Li2ZrCl6 (space group R-3) | r2SCAN+D4 | formation energy -2.2 eV/atom